First-principles data

Calculations on CdAg2GeSe2Te2 (space group C2) with SevenNet-0 (machine-learned potential) yield a V/N of 30.2 Å3/atom.
Calculations on Rh2SrB2N (space group I4/mmm) with DFT (LDA) yield a ΔHf of -0.91 eV per atom.